DFT results

CdHgS3Zn (Imm2)
functional: PET-OMAD-S+D3(BJ) (machine-learned potential)
lowest zone-center optical phonon frequency (negative if imaginary): 28.36 1/cm

Pt4S3Se4Te (P3), V_Se^× center (site 1 of 2), 36 atoms per supercell
functional: HSE06 hybrid DFT
remark: doubtful: the k-mesh, or the interpolation on it, may be too coarse
calculated largest energy gap near the Fermi level: 0.268 eV
calculated gap between the highest occupied and lowest unoccupied levels: 0.268 eV

AlAsB2P2 (Imm2), (010) surface, 3.4 Å thin film
functional: DFT (PBEsol)
surface energy per unit area: 0.79 J/m2

Hf2O8SnZr (P1)
functional: DFT (PBE)
atomic volume: 12.0 Å³/atom